Simulation summary

Q: What does MACE-MPA-0 (machine-learned potential) give for ordered Sr1.5Ca0.5Pt2Ga in C2, #5?
A: The incompressibility is 64 GPa.

Q: What does SevenNet-0 (machine-learned potential) give for Cd2Be2SSe3 in P3m1?
A: The incompressibility is 59 GPa.

Task: estimate the GGA-PBEsol result for LiNa2BiCl6 in R3, #146.
Answer: incompressibility 24 GPa

Q: What does HSEsol give for Hf2Ti2As in P-3m1, #164?
A: The incompressibility is 118 GPa.

Task: estimate the GGA-PBEsol result for lithium orthoantimonate in P-43n, #218.
Answer: incompressibility 61 GPa

Q: What does GGA-PBEsol give for RhCuAl2 in P63mc?
A: The incompressibility is 149 GPa.

Q: What does PET-MAD-S 1.6 (machine-learned potential) give for Rb2LiIrCl6 in I4/m, #87 (remark: doubtful)?
A: The incompressibility is 28 GPa.

Task: estimate the BEEF-vdW result for Ca2AuO2Br in R-3m, #166.
Answer: incompressibility 55 GPa